formula	space group	method	remark	mixing energy relative to BiSeI and BiSeBr in the Pnma structure [meV atom⁻¹]
Bi4Se4I3Br	Pm	DFT (r2SCAN)	doubtful: the cell and its end members may not have kept one structure	2.729